{"formula": "oxidation of the Si-Si bond of SiH(SiH3)F-SiH3 (Si cluster model) by H2O2(aq) with F⁻(aq)", "case": "3 additional explicit water molecules, 1 M preassociated etchant, stepwise oxidation", "xc": "ωB97M-V/C-PCM//B3LYP-D4", "remark": "this method missed its lab check", "Gibbs energy of activation at 25 °C taken as the largest increase from the reactants or any preceding minimum on or off the reaction path [kJ mol⁻¹]": 47.0, "log10 of the Eyring rate constant per bond (s⁻¹) at 25 °C and 1 M preassociated etchant": 4.6}
{"formula": "OH⁻ attack on a Cd(OH)(H2O)2-SH cluster representing CdS with Cd–S bond rupture in aqueous medium", "case": "microsolvated by 3 additional H2O, c(etchant) = 1 mol/L, bond hydrolysis", "xc": "r²SCAN-D4/SMD//B3LYP-D4", "remark": "this method missed its lab check; the metal has fewer neighbors than in many solids, so may react far more easily than its film; the metal may hold too few waters; ωB97M-V's barriers on metals are below measured ones", "ΔG‡ at 25 °C (maximum rise in G from the reactants or any prior minimum) [kJ mol⁻¹]": 61.6, "decadic logarithm of the Eyring–Polanyi rate per bond in s⁻¹ at 25 °C with etchant at 1 mol dm⁻³": 2.0}
{"formula": "aqueous cleavage of the Si-O bond of Si(NH2)(OH)2-OSiH3 (a cluster model of silicon oxynitride) by HO2⁻ (keeping its O-O bond)", "case": "3 extra explicit H2O, [etchant] = 1 M, associative pathway", "xc": "ωB97M-V/C-PCM//B3LYP-D4", "remark": "this method missed its lab check", "ΔG‡ at 25 °C (maximum rise in G from the reactants or any prior minimum) [kJ mol⁻¹]": 46.9, "decadic logarithm of the Eyring–Polanyi rate per bond in s⁻¹ at 25 °C with etchant at 1 mol dm⁻³": 4.6}
{"formula": "Si-Si bond oxidation by H2O2 with H3O⁺ ions in aqueous solution, Si(SiH3)2(OH)-SiH3 cluster model of silicon", "case": "stepwise oxidation, alternative to the lowest path found, 3 added explicit waters, 1 M preassembled etchant", "xc": "PBE0-D3(BJ)/SMD//B3LYP-D4", "remark": "this method missed its lab check", "ΔG‡ at 25 °C (maximum rise in G from the reactants or any prior minimum) [kJ mol⁻¹]": 115.2}